- the reaction Ru(CO)2* → Ru(CO)* + CO* on Ru(10-11): harmonic transition-state theory on optB88-vdW//rev-vdW-DF2 (remark: the same calculation in rev-vdW-DF2 missed its lab check on barriers) lg(k_fwd/s⁻¹) at 200 °C 9.9, lg(k_fwd/s⁻¹) at 300 °C 10.5, lg(k_fwd/s⁻¹) at 400 °C 11.0, log10 of the reverse reaction rate per site in s⁻¹ at unit coverages and 300 °C 9.1
- loss of one Cl atom from adsorbed WCl4 to the W(110) surface, leaving WCl3* and Cl*: harmonic transition-state theory on r²SCAN+rVV10//rev-vdW-DF2 (remark: the same calculation in rev-vdW-DF2 missed its lab check on barriers; further bonds break past the saddle) lg(k_fwd/s⁻¹) at 200 °C 12.8, lg(k_fwd/s⁻¹) at 300 °C 12.8, lg(k_fwd/s⁻¹) at 400 °C 12.8, log10 of the reverse reaction rate per site in s⁻¹ at unit coverages and 300 °C 7.7
- the reaction Al(CH3)ClF* → AlClF* + CH3* on Al-terminated Al3Ti(110): harmonic transition-state theory on RPBE//rev-vdW-DF2 lg(k_fwd/s⁻¹) at 200 °C 8.0, lg(k_fwd/s⁻¹) at 300 °C 8.7, lg(k_fwd/s⁻¹) at 400 °C 9.2, log10 of the reverse reaction rate per site in s⁻¹ at unit coverages and 300 °C 11.0, base-10 logarithm of the reactive sticking coefficient at 300 °C -0.2
- the reaction Al(CH3)(Cp)* → Al(Cp)* + CH3* on Al-terminated Al3Ta(110): harmonic transition-state theory on optB88-vdW//rev-vdW-DF2 (remark: the same calculation in rev-vdW-DF2 missed its lab check on barriers) lg(k_fwd/s⁻¹) at 200 °C 8.0, lg(k_fwd/s⁻¹) at 300 °C 8.9, lg(k_fwd/s⁻¹) at 400 °C 9.4, log10 of the reverse reaction rate per site in s⁻¹ at unit coverages and 300 °C 9.4
- *SiH2F2 → *SiH2F + *F on the Co/Si-terminated CoSi(100) facet: harmonic transition-state theory on rev-vdW-DF2 (remark: this method missed its lab check on barriers; it probably has a faster way to split) lg(k_fwd/s⁻¹) at 200 °C 7.3, lg(k_fwd/s⁻¹) at 300 °C 8.2, lg(k_fwd/s⁻¹) at 400 °C 8.8, log10 of the reverse reaction rate per site in s⁻¹ at unit coverages and 300 °C 9.5, base-10 logarithm of the reactive sticking coefficient at 300 °C 0.0
- loss of one H atom from adsorbed CH2C(C)O to the Mo(321) surface, leaving CHC(C)O* and H*: harmonic transition-state theory on optB88-vdW//rev-vdW-DF2 (remark: the same calculation in rev-vdW-DF2 missed its lab check on barriers) lg(k_fwd/s⁻¹) at 200 °C 7.3, lg(k_fwd/s⁻¹) at 300 °C 8.3, lg(k_fwd/s⁻¹) at 400 °C 9.0, log10 of the reverse reaction rate per site in s⁻¹ at unit coverages and 300 °C 3.9
- reaction EtCpH* → (EtCp)* + H* on Si-terminated NiSi2(111), EtCpH: 1-ethylcyclopentadiene: harmonic transition-state theory on RPBE//rev-vdW-DF2 lg(k_fwd/s⁻¹) at 200 °C 5.9, lg(k_fwd/s⁻¹) at 300 °C 7.4, lg(k_fwd/s⁻¹) at 400 °C 8.4, log10 of the reverse reaction rate per site in s⁻¹ at unit coverages and 300 °C 5.9, base-10 logarithm of the reactive sticking coefficient at 300 °C -10.2
- ligand detachment step Al(N(CH3)3)(a) → Al(a) + N(CH3)3(a) on the Rh(111) slab: harmonic transition-state theory on rev-vdW-DF2 (remark: this method missed its lab check on barriers) lg(k_fwd/s⁻¹) at 200 °C 2.1, lg(k_fwd/s⁻¹) at 300 °C 4.1, lg(k_fwd/s⁻¹) at 400 °C 5.5, log10 of the reverse reaction rate per site in s⁻¹ at unit coverages and 300 °C 6.9
- conversion of Si2H6* and Br* into SiH3SiH2* and HBr* over the silicon-terminated (10-11) facet of hexagonal MoSi2: harmonic transition-state theory on r²SCAN+rVV10//rev-vdW-DF2 (remark: the same calculation in rev-vdW-DF2 missed its lab check on barriers; the surface itself rearranges) common logarithm of the rate constant of the forward reaction in s⁻¹ per site, at 200 °C and unit coverages -4.9, common logarithm of the rate constant of the forward reaction in s⁻¹ per site, at 300 °C and unit coverages -2.0, common logarithm of the rate constant of the forward reaction in s⁻¹ per site, at 400 °C and unit coverages 0.1
- reaction Al(CH3)2F(a) → Al(CH3)2(a) + F(a) on Al-terminated γ-TiAl(110): harmonic transition-state theory on r²SCAN+rVV10//rev-vdW-DF2 (remark: the same calculation in rev-vdW-DF2 missed its lab check on barriers; the slab's lower magnetic state isn't used) lg(k_fwd/s⁻¹) at 200 °C 6.3, lg(k_fwd/s⁻¹) at 300 °C 7.5, lg(k_fwd/s⁻¹) at 400 °C 8.3, log10 of the reverse reaction rate per site in s⁻¹ at unit coverages and 300 °C 12.5, base-10 logarithm of the reactive sticking coefficient at 300 °C 0.0
- Langmuir–Hinshelwood step cyclo[C(CHC)CHCHCHCH](a) + O(a) → cyclo[C(CHC)CCHCHCH](a) + OH(a) over Ir(111): harmonic transition-state theory on optB88-vdW//rev-vdW-DF2 (remark: the same calculation in rev-vdW-DF2 missed its lab check on barriers; the barrier may be too low, as DFT didn't follow the whole path) common logarithm of the rate constant of the forward reaction in s⁻¹ per site, at 200 °C and unit coverages -1.8, common logarithm of the rate constant of the forward reaction in s⁻¹ per site, at 300 °C and unit coverages 0.8, common logarithm of the rate constant of the forward reaction in s⁻¹ per site, at 400 °C and unit coverages 2.7, log10 of the reverse reaction rate per site in s⁻¹ at unit coverages and 300 °C 8.0
- the reaction Al(CH3)3Cl* → Al(CH3)2Cl* + CH3* on Cu(111): harmonic transition-state theory on r²SCAN+rVV10//rev-vdW-DF2 (remark: the same calculation in rev-vdW-DF2 missed its lab check on barriers) lg(k_fwd/s⁻¹) at 200 °C 8.1, lg(k_fwd/s⁻¹) at 300 °C 8.8, lg(k_fwd/s⁻¹) at 400 °C 9.4, log10 of the reverse reaction rate per site in s⁻¹ at unit coverages and 300 °C 5.4
- formation of SiH* and iPr-amd* from SiHN(C(CH3)(NCH(CH3)2))(CH(CH3)2)* on the NiSi(111) surface terminated by Ni and Si atoms, iPr-amd: N,N'-diisopropylacetamidinate: harmonic transition-state theory on RPBE//rev-vdW-DF2 (remark: the surface itself rearranges; the saddle has no imaginary mode on a rigid slab) lg(k_fwd/s⁻¹) at 200 °C 5.3, lg(k_fwd/s⁻¹) at 300 °C 6.5, lg(k_fwd/s⁻¹) at 400 °C 7.4
- reaction Sc(N(CH3)2)* + H* → Sc* + HN(CH3)2* on Al/Sc-terminated Al3Sc(111): harmonic transition-state theory on r²SCAN+rVV10//rev-vdW-DF2 (remark: the same calculation in rev-vdW-DF2 missed its lab check on barriers; the saddle is only one stage's, and another may be higher; DFT didn't follow the whole path) common logarithm of the rate constant of the forward reaction in s⁻¹ per site, at 200 °C and unit coverages -0.1, common logarithm of the rate constant of the forward reaction in s⁻¹ per site, at 300 °C and unit coverages 2.4, common logarithm of the rate constant of the forward reaction in s⁻¹ per site, at 400 °C and unit coverages 4.2, log10 of the reverse reaction rate per site in s⁻¹ at unit coverages and 300 °C 13.1
- the reaction CHCHC* → CCHC* + H* on Ni(111): harmonic transition-state theory on rev-vdW-DF2 (remark: this method missed its lab check on barriers) lg(k_fwd/s⁻¹) at 200 °C 6.0, lg(k_fwd/s⁻¹) at 300 °C 7.2, lg(k_fwd/s⁻¹) at 400 °C 8.2, log10 of the reverse reaction rate per site in s⁻¹ at unit coverages and 300 °C 7.8
- the reaction SiClOC(CH3)(CHC(CH3)(O))* → acac* + SiCl* on Ru/Si-terminated CsCl-type RuSi(110), acac: acetylacetonate: harmonic transition-state theory on RPBE//rev-vdW-DF2 (remark: no saddle was found on the path) lg(k_fwd/s⁻¹) at 200 °C 6.2, lg(k_fwd/s⁻¹) at 300 °C 7.6, lg(k_fwd/s⁻¹) at 400 °C 8.6, log10 of the reverse reaction rate per site in s⁻¹ at unit coverages and 300 °C 8.9
- the reaction CH2NH2* → CHNH2* + H* on Si-terminated C54-TiSi2(111): harmonic transition-state theory on r²SCAN+rVV10//rev-vdW-DF2 (remark: the same calculation in rev-vdW-DF2 missed its lab check on barriers) lg(k_fwd/s⁻¹) at 200 °C 3.1, lg(k_fwd/s⁻¹) at 300 °C 4.8, lg(k_fwd/s⁻¹) at 400 °C 6.0, log10 of the reverse reaction rate per site in s⁻¹ at unit coverages and 300 °C 6.6
- CH2C(CH2)NH2* -> CH2C(CH2)NH* + H* on δ-Ni2Si(100) with Ni termination, in the b < a < c setting: harmonic transition-state theory on rev-vdW-DF2 (remark: this method missed its lab check on barriers) lg(k_fwd/s⁻¹) at 200 °C 1.4, lg(k_fwd/s⁻¹) at 300 °C 3.5, lg(k_fwd/s⁻¹) at 400 °C 5.0, log10 of the reverse reaction rate per site in s⁻¹ at unit coverages and 300 °C 6.5
- cleavage of iodine from surface-bound SiF2I2, with SiF2I and I both staying adsorbed, on CoSi2(111) terminated by silicon: harmonic transition-state theory on RPBE//rev-vdW-DF2 (remark: the reactant is unbound in this method, so this means little) lg(k_fwd/s⁻¹) at 200 °C 5.6, lg(k_fwd/s⁻¹) at 300 °C 6.8, lg(k_fwd/s⁻¹) at 400 °C 7.7
- *CH3C(CH2)O → *CH3C(CH)O + *H on the N/Ti-terminated TiN(100) facet: harmonic transition-state theory on RPBE//rev-vdW-DF2 lg(k_fwd/s⁻¹) at 200 °C 0.1, lg(k_fwd/s⁻¹) at 300 °C 2.3, lg(k_fwd/s⁻¹) at 400 °C 3.8, log10 of the reverse reaction rate per site in s⁻¹ at unit coverages and 300 °C 8.9
- reaction TaH2Cp2* → TaHCp2* + H* on Si-terminated TaSi2(10-12): harmonic transition-state theory on r²SCAN+rVV10//rev-vdW-DF2 (remark: the same calculation in rev-vdW-DF2 missed its lab check on barriers; the barrier may be too low, as DFT didn't follow the whole path; the barrier may be far too high, as the path may not begin at the reactant's lowest pose) lg(k_fwd/s⁻¹) at 200 °C 4.4, lg(k_fwd/s⁻¹) at 300 °C 6.0, lg(k_fwd/s⁻¹) at 400 °C 7.1, log10 of the reverse reaction rate per site in s⁻¹ at unit coverages and 300 °C 6.5
- ε-TaN(10-11) surface reaction Ta(NH)Br4(ad) + H(ad) → Ta(NH)Br3(ad) + HBr(ad) (N termination): harmonic transition-state theory on r²SCAN+rVV10//rev-vdW-DF2 (remark: the same calculation in rev-vdW-DF2 missed its lab check on barriers; only an estimate, as no saddle converged) common logarithm of the rate constant of the forward reaction in s⁻¹ per site, at 200 °C and unit coverages -5.2, common logarithm of the rate constant of the forward reaction in s⁻¹ per site, at 300 °C and unit coverages -2.1, common logarithm of the rate constant of the forward reaction in s⁻¹ per site, at 400 °C and unit coverages 0.1, log10 of the reverse reaction rate per site in s⁻¹ at unit coverages and 300 °C 12.7
- cleavage of fluorine from surface-bound SiF2, with SiF and F both staying adsorbed, on Mo5Si3(110) terminated by silicon: harmonic transition-state theory on rev-vdW-DF2 (remark: this method missed its lab check on barriers) lg(k_fwd/s⁻¹) at 200 °C 2.4, lg(k_fwd/s⁻¹) at 300 °C 4.1, lg(k_fwd/s⁻¹) at 400 °C 5.3, log10 of the reverse reaction rate per site in s⁻¹ at unit coverages and 300 °C 8.3, base-10 logarithm of the reactive sticking coefficient at 300 °C 0.0
- conversion of Al(CH3CH(CH2)CH3)* + H* to Al* + CH3CH(CH3)CH3* over RhAl(110) (Al/Rh-terminated): harmonic transition-state theory on r²SCAN+rVV10//rev-vdW-DF2 (remark: the same calculation in rev-vdW-DF2 missed its lab check on barriers) common logarithm of the rate constant of the forward reaction in s⁻¹ per site, at 200 °C and unit coverages -6.1, common logarithm of the rate constant of the forward reaction in s⁻¹ per site, at 300 °C and unit coverages -2.8, common logarithm of the rate constant of the forward reaction in s⁻¹ per site, at 400 °C and unit coverages -0.4, log10 of the reverse reaction rate per site in s⁻¹ at unit coverages and 300 °C 2.9
- the reaction Al(N(CH3)2)(hfac)* → Al(hfac)* + N(CH3)2* on Al-terminated θ-CuAl2(001), hfac: hexafluoroacetylacetonate: harmonic transition-state theory on optB88-vdW//rev-vdW-DF2 (remark: the same calculation in rev-vdW-DF2 missed its lab check on barriers; the barrier may be far too high, as the path may not begin at the reactant's lowest pose) lg(k_fwd/s⁻¹) at 200 °C -1.3, lg(k_fwd/s⁻¹) at 300 °C 1.3, lg(k_fwd/s⁻¹) at 400 °C 3.1, log10 of the reverse reaction rate per site in s⁻¹ at unit coverages and 300 °C 9.3
- the reaction Hf(N(CH3)2)(NH)* → Hf(N(CH3)2)* + NH* on Hf/N-terminated HfN(100): harmonic transition-state theory on optB88-vdW//rev-vdW-DF2 (remark: the same calculation in rev-vdW-DF2 missed its lab check on barriers; the program warned about an electronic state) lg(k_fwd/s⁻¹) at 200 °C -12.1, lg(k_fwd/s⁻¹) at 300 °C -7.8, lg(k_fwd/s⁻¹) at 400 °C -4.7, log10 of the reverse reaction rate per site in s⁻¹ at unit coverages and 300 °C 11.3
- the reaction Si2H6* → SiH3SiH2* + H* on Si-terminated Mo3Si(110): harmonic transition-state theory on optB88-vdW//rev-vdW-DF2 (remark: the same calculation in rev-vdW-DF2 missed its lab check on barriers; an adsorbate has partly split; the barrier may be too low, as DFT didn't follow the whole path) lg(k_fwd/s⁻¹) at 200 °C 11.7, lg(k_fwd/s⁻¹) at 300 °C 12.1, lg(k_fwd/s⁻¹) at 400 °C 12.5, log10 of the reverse reaction rate per site in s⁻¹ at unit coverages and 300 °C 9.9
- the reaction cyclo[C(CH3)CH2CH2CH2CH]* → cyclo[C(CH3)CH2CH2CHCH]* + H* on Pt(111): harmonic transition-state theory on optB88-vdW//rev-vdW-DF2 (remark: the same calculation in rev-vdW-DF2 missed its lab check on barriers) lg(k_fwd/s⁻¹) at 200 °C 5.9, lg(k_fwd/s⁻¹) at 300 °C 7.1, lg(k_fwd/s⁻¹) at 400 °C 8.1, log10 of the reverse reaction rate per site in s⁻¹ at unit coverages and 300 °C 4.7, base-10 logarithm of the reactive sticking coefficient at 300 °C 0.0
- reaction of Al(N(CH3)2)3* with RuF5* to form Al(N(CH3)2)3F* and RuF4* on Al-terminated RuAl(100): harmonic transition-state theory on optB88-vdW//rev-vdW-DF2 (remark: the same calculation in rev-vdW-DF2 missed its lab check on barriers; the saddle has no imaginary mode on a rigid slab; further bonds break past the saddle) common logarithm of the rate constant of the forward reaction in s⁻¹ per site, at 200 °C and unit coverages 11.6, common logarithm of the rate constant of the forward reaction in s⁻¹ per site, at 300 °C and unit coverages 11.7, common logarithm of the rate constant of the forward reaction in s⁻¹ per site, at 400 °C and unit coverages 11.9, log10 of the reverse reaction rate per site in s⁻¹ at unit coverages and 300 °C -5.5